Compound  Space group  Case  Theory  Remark  Substitution energy E_sub [eV]
VZrHf2S8  P2/m, no. 10  Cl-for-S substitution (Cl_{S}) (next to 2 Hf and 1 V), 1 in every 16 substituted  r2SCAN+D3(BJ)  doubtful  -1.22
hexagonal perovskite Ta4Ba5O15  -  Hf-for-Ba substitution (HfBa) (site 1 of 3), 1 in every 5 substituted  HSE06  -  4.04
CaMgGa2  Fm-3m  Mn substituting for Mg, 1 in 8  LDA  doubtful: it includes the strain energy of another functional's geometry  1.68
Zr3Y4O12  P-1, no. 2  S-for-O substitution (SO) (site 1 of 6), 1 in every 24 substituted  BLYP  doubtful: it includes the strain energy of another functional's geometry  3.69
Al5AuPtLa  Imm2, no. 44  Lu-for-La substitution (LuLa), 1 in every 4 substituted  MACE-MPA-0 (machine-learned potential)  -  0.70
PdSi3P2  P1, no. 1  In-for-Si substitution (InSi) (site 6 of 6), 1 in every 18 substituted  r2SCAN  -  1.03
ZrTiTe4  P2/m  Sc substituting for Ti, 1 in 4  r2SCAN-L  doubtful: it includes the strain energy of another functional's geometry  -1.13
PtSSe  -  Te substituting for Se (site 2 of 3) in a sheet, 1 in 9  r2SCAN  -  0.23
Al2ZnY3  P4/mmm, no. 123  Si-for-Al substitution (SiAl), 1 in every 8 substituted  r2SCAN  -  -0.12
CoPd3Ni4  C2/m  Zn substituting for Co, 1 in 4  r2SCAN  -  -0.72
stannite Cu2ZnGeSe4  I-42m  Co substituting for Cu, 1 in 8  vdW-DF2  doubtful: it includes the strain energy of another functional's geometry  0.23
ditantalum silicide (Ta2Si)  I4/mcm, no. 140  Hf-for-Ta substitution (HfTa), 1 in every 16 substituted  optB88-vdW  doubtful: it includes the strain energy of another functional's geometry  -0.30
titanium triselenide (TiSe3)  P2_1/m, no. 11  Te-for-Se substitution (TeSe) (site 3 of 3), 1 in every 24 substituted  MACE-MPA-0+D3(BJ) (machine-learned potential)  -  0.61
ordered In0.6Ga0.4N  I-4m2, no. 119  Cd-for-In substitution (CdIn) (site 2 of 2), 1 in every 15 substituted  HSE06  doubtful: it includes the strain energy of another functional's geometry  2.76
AlIn4AsSb4  P1, no. 1  Cd-for-In substitution (CdIn) (site 2 of 4), 1 in every 12 substituted  SOGGA  doubtful  0.43
Zr3NbC2N2  R-3m  Ta substituting for Nb, 1 in 4  PET-OMAD-S (machine-learned potential)  -  -0.20
AgFr2AsBr6  Fm-3m, no. 225  Ba-for-Fr substitution (BaFr), 1 in every 8 substituted  MS-PBEl  doubtful: it includes the strain energy of another functional's geometry  -1.62
V2O5  P-1  As substituting for V (5-fold site), 1 in 8  HSE06  doubtful: it includes the strain energy of another functional's geometry  5.28
Ga2MoTi3  P4/mmm, no. 123  In-for-Ga substitution (InGa), 1 in every 8 substituted  r2SCAN+SOC  -  0.70
ordered WSe0.5Te1.5  P-3m1, no. 164  As-for-Se substitution (AsSe), 1 in every 8 substituted  r2SCAN+rVV10  doubtful  1.39
2H-zinc selenide  -  Ca-for-Zn substitution (CaZn), 1 in every 24 substituted  r2SCAN  -  -1.80
Al5MoTi2  P4/mmm, no. 123  Zr-for-Ti substitution (ZrTi) (site 2 of 2), 1 in every 8 substituted  GAM  -  0.21
Ba2ZnAl2  C2/m  Hg substituting for Zn, 1 in 7  optB88-vdW  doubtful: it includes the strain energy of another functional's geometry  -0.85
Sn3AuBa2  Fmmm, no. 69  Sb-for-Sn substitution (SbSn) (site 1 of 2), 1 in every 12 substituted  vdW-DF2  doubtful: it includes the strain energy of another functional's geometry  -0.13